Calculated properties

At the r2SCAN+U level, Fe2O3 in Ia-3 shows a phonon mean free path at 50% cumulative lattice thermal conductivity at 300 K (BTE, r2SCAN+U) of 76.7 nm and a four-phonon contribution to the total scattering rate of heat-carrying phonons at 300 K (BTE, r2SCAN+U) of 2.9 %.
At the r2SCAN+U level, NaVHP2O8 in Pc, no. 7 shows a phonon mean free path at 50% cumulative lattice thermal conductivity at 300 K (BTE, r2SCAN+U) of 12.6 nm and a four-phonon contribution to the total scattering rate of heat-carrying phonons at 300 K (BTE, r2SCAN+U) of 17.0 %.
At the r2SCAN+U level, AlGaNi2Li2O6 in C2, no. 5 shows a phonon mean free path at 50% cumulative lattice thermal conductivity at 300 K (BTE, r2SCAN+U) of 49.8 nm and a r2SCAN+U four-phonon scattering fraction for heat-carrying modes at 300 K of 6.68 %.
According to r2SCAN+U, MoAlO4 in Cmmm, no. 65 has a phonon mean free path at 50% cumulative lattice thermal conductivity at 300 K (BTE, r2SCAN+U) of 32.5 nm and a four-phonon contribution to the total scattering rate of heat-carrying phonons at 300 K (BTE, r2SCAN+U) of 4.7 %.